Computed values

According to SG4, RbNaMg<sub>2</sub>P<sub>2</sub> (P4mm) has a conduction-band effective mass of 0.19 m₀.
According to r²SCAN, Sc2InAlN4 (P2/m) has a ΔH<sub>f</sub> of -1.31 eV per atom.
According to GGA-PBEsol, Au<sub>3</sub>VTe<sub>4</sub> (P-43m) has a volume of 29.2 Å^3/atom.
According to GGA-PBEsol, AuBO2 (Cc) has a conduction-band effective mass of 2.07 m₀.
According to MACE-MPA-0 (machine-learned potential), BaBi2ZrO6 (R-3) has a C<sub>44</sub> of 29.45 GPa, an isotropic Poisson ratio (VRH) of 0.293, a polycrystalline longitudinal sound velocity of 3.809 km/s, an aggregate shear-wave velocity V<sub>S</sub> of 2.061 km/s and a Debye characteristic temperature from elastic data of 260.6 K.
According to r²SCAN, Cs<sub>4</sub>Au<sub>2</sub>PBi (Amm2) (remark: without LO-TO splitting) has an ω<sub>max</sub>(Γ) of 301 cm^-1.
According to SevenNet-0+D3(BJ) (machine-learned potential), ThOHBr (R-3m) has a lowest q = 0 optical phonon frequency ν<sub>opt</sub> (minus sign if imaginary) of 49.12 cm^-1.
At the r²SCAN level, BaSrAuSb (F-43m) shows a conduction-band effective mass of 0.18 m₀.